Formula & System & Method & Remark & E_B(Zn 2p) − ⟨E_B(Zn 2p, defect-free film)⟩ [eV] \\
\hline
amorphous InGaZnO4 of low density (5.24 g/cm³) & Zn atom (with a share of the trapped electrons; neighbours O at 1.97, 2.09 and 2.11 Å; nearest metal Ga at 2.49 Å; 1.76 Å from the defect) at an O vacancy (charge 0; the missing O was bonded to 1 In, 1 Ga and 1 Zn; nearest metals Ga at 1.4 Å, Zn at 1.8 Å, In at 2.2 Å, Zn at 3.0 Å and In at 3.5 Å) & r2SCAN ΔSCF & not checked against measurements; a learned potential made the glass & -0.14 \\